Computed values

[HSE06 on r2SCAN geometries] InGaZnO₄ in the amorphous phase, O atom (bonded to 1 Ga and 2 Zn; 3.00 Å from the defect) at interstitial H (charge -1; as a hydroxyl; nearest metals Zn at 2.3 Å, Zn at 2.5 Å, Zn at 2.6 Å, In at 2.7 Å and Ga at 3.3 Å) (remark: such values missed their lab check; a learned potential made the glass; it may ionize in a larger cell; metals trap two of the electrons, and in HSE06 such forms are almost never as stable as charge +1): quadrupole coupling C_Q of ¹⁷O = 5.27 MHz